{"compound": "MnCoNi6", "space_group": "P4/mmm", "system": "-2% uniaxial strain along [001]", "method": "PBEsol", "mean density of states in a window of roughly ±0.2 eV centred on E_F [states/eV per atom]": 1.198, "spin polarization P close to the Fermi level [%]": -60.11, "highest spin moment of any atom [μB]": 3.226, "strain energy [meV/atom]": 2.252, "applied uniaxial stress (σ > 0 for tension) [GPa]": -3.465}
{"compound": "YLuAl4C4", "space_group": "P4/m", "method": "r2SCAN", "mean density of states in a window of roughly ±0.2 eV centred on E_F [states/eV per atom]": 0.274}
{"compound": "Ta₃Ni₃GeSi₂", "space_group": "P6̄2m", "system": "at 12 GPa", "method": "LDA", "mean density of states in a window of roughly ±0.2 eV centred on E_F [states/eV per atom]": 0.723}
{"compound": "AgCo2Sn", "space_group": "Pmm2", "method": "LDA", "mean density of states in a window of roughly ±0.2 eV centred on E_F [states/eV per atom]": 1.317, "spin polarization P close to the Fermi level [%]": -58.49, "highest spin moment of any atom [μB]": 1.104}
{"compound": "Zr2CSn MAX phase", "space_group": "P63/mmc", "system": "-0.8% uniaxial strain along [11-20]", "method": "PBE", "mean density of states in a window of roughly ±0.2 eV centred on E_F [states/eV per atom]": 0.415, "strain energy [meV/atom]": 0.719, "applied uniaxial stress (σ > 0 for tension) [GPa]": -1.478}
{"compound": "TaN", "space_group": "P6₃/mmc", "experiment": "TaN (hcp): Young's modulus = 575.6 GPa", "method": "LDA", "mean density of states in a window of roughly ±0.2 eV centred on E_F [states/eV per atom]": 0.259, "average band velocity magnitude at E_F [10⁵ m/s]": 4.933, "Hill shear modulus [GPa]": 227.5, "Young's modulus (Voigt–Reuss–Hill average) [GPa]": 567.1, "ΔE relative to P6̄2m [meV/atom]": 209.3, "Voigt-Reuss-Hill Poisson ratio ν_VRH": 0.246}
{"compound": "Mn2Co4SnSb", "space_group": "R-3m", "system": "on the lattice of Mn2Co4GeSb", "method": "LDA", "mean density of states in a window of roughly ±0.2 eV centred on E_F [states/eV per atom]": 0.627, "spin polarization P close to the Fermi level [%]": -22.31, "highest spin moment of any atom [μB]": 3.009}
{"compound": "LaNiGa₂", "space_group": "Cmmm", "method": "PBE", "mean density of states in a window of roughly ±0.2 eV centred on E_F [states/eV per atom]": 0.728}
{"compound": "Ru", "method": "PBE", "mean density of states in a window of roughly ±0.2 eV centred on E_F [states/eV per atom]": 0.849}
{"compound": "orthorhombic MoB", "method": "PBE", "mean density of states in a window of roughly ±0.2 eV centred on E_F [states/eV per atom]": 0.439, "average band velocity magnitude at E_F [10⁵ m/s]": 5.854}
{"compound": "Fe₄N", "space_group": "Pm3̄m", "experiment": "ordered moment = 2.98 μB (E2_1 cubic, for Fe, 1a site)", "method": "r2SCAN", "mean density of states in a window of roughly ±0.2 eV centred on E_F [states/eV per atom]": 0.582, "spin polarization P close to the Fermi level [%]": -63.43, "highest spin moment of any atom [μB]": 3.019}
{"compound": "Hf₃ZrCN₃", "space_group": "R3m", "system": "+0.5% uniaxial strain parallel to [0001]", "method": "r2SCAN", "mean density of states in a window of roughly ±0.2 eV centred on E_F [states/eV per atom]": 0.279}
{"compound": "HfWTaC₃", "space_group": "P3m1", "method": "PBE", "mean density of states in a window of roughly ±0.2 eV centred on E_F [states/eV per atom]": 0.340}
{"compound": "Cu3Au-type TiPt₃", "method": "r2SCAN", "remark": "doubtful", "mean density of states in a window of roughly ±0.2 eV centred on E_F [states/eV per atom]": 0.334}
{"compound": "Ag₄PdNiSn₂", "space_group": "Pm", "method": "PBEsol", "mean density of states in a window of roughly ±0.2 eV centred on E_F [states/eV per atom]": 0.411}
{"compound": "MoWCr₂N₂", "space_group": "P4mm", "method": "r2SCAN", "mean density of states in a window of roughly ±0.2 eV centred on E_F [states/eV per atom]": 0.442}
{"compound": "KVTe₂", "space_group": "R3m", "method": "PBEsol", "mean density of states in a window of roughly ±0.2 eV centred on E_F [states/eV per atom]": 0.979, "average band velocity magnitude at E_F [10⁵ m/s]": 1.191, "spin polarization P close to the Fermi level [%]": 97.28, "highest spin moment of any atom [μB]": 1.958}
{"compound": "MoCoZn₂", "space_group": "P4/mmm", "method": "r2SCAN", "mean density of states in a window of roughly ±0.2 eV centred on E_F [states/eV per atom]": 0.419, "average band velocity magnitude at E_F [10⁵ m/s]": 5.224, "spin polarization P close to the Fermi level [%]": -13.54, "highest spin moment of any atom [μB]": 1.762}
{"compound": "PtNiAl3", "space_group": "P3m1", "method": "LDA", "mean density of states in a window of roughly ±0.2 eV centred on E_F [states/eV per atom]": 0.207}
{"compound": "rhombohedral Sb", "system": "+6.75% [0001]/[11̄00] shear strain", "method": "PBEsol+D3", "remark": "doubtful: the k-mesh, or the interpolation on it, may be too coarse", "mean density of states in a window of roughly ±0.2 eV centred on E_F [states/eV per atom]": 0.139}
{"compound": "EuAl₂Si₂", "space_group": "P3̄m1", "method": "PBEsol", "remark": "doubtful", "mean density of states in a window of roughly ±0.2 eV centred on E_F [states/eV per atom]": 0.664, "spin polarization P close to the Fermi level [%]": 75.35}
{"compound": "PbGeBiAs", "space_group": "R3m", "method": "LDA", "mean density of states in a window of roughly ±0.2 eV centred on E_F [states/eV per atom]": 0.327, "average band velocity magnitude at E_F [10⁵ m/s]": 10.50}
{"compound": "Ag₃Cu₃Sn₂", "space_group": "Pmm2", "system": "-1.5% (100) biaxial strain", "method": "LDA", "mean density of states in a window of roughly ±0.2 eV centred on E_F [states/eV per atom]": 0.239, "mean in-plane stress (negative in compression) [GPa]": -2.447}
{"compound": "In₂AuBi", "space_group": "F4̄3m", "system": "same cell size and shape as Li₂AuBi", "method": "PBEsol", "mean density of states in a window of roughly ±0.2 eV centred on E_F [states/eV per atom]": 0.411}